Computed values

Compound & Symmetry & System & Method & Result \\
\hline
fluorite-type Ga$_2$Au & - & +3% axial strain along [001] at fixed cross-section & r2SCAN meta-GGA & resistivity times mean free path, ρλ (in the basal plane) 10.71 10⁻¹⁶ Ω m²; resistivity times mean free path, ρλ (along c) 9.788 10⁻¹⁶ Ω m²; energy relative to the unstrained cell 5.679 meV/atom; uniaxial stress, positive in tension 3.115 GPa \\
Ru$_3$NbTa$_2$ & P4/mmm & - & PET-OMAD-S (machine-learned potential) & bulk modulus 225 GPa \\